Computed values

## HfV8Mo3 [P3m1], Ta substituting for V (site 4 of 4), 1 in 24
HSE06 hybrid DFT results
substitution energy: 0.65 eV